First-principles data

* Cu2ZnO3 (Pmmn), (100) surface, 3.9 Å film: vdW-DF3-opt2 valence band maximum below the vacuum level 5.8 eV
* SrCa4S5(110) surface (C2/m, #12), 11.4 Å film: BEEF-vdW valence band maximum below the vacuum level 4.9 eV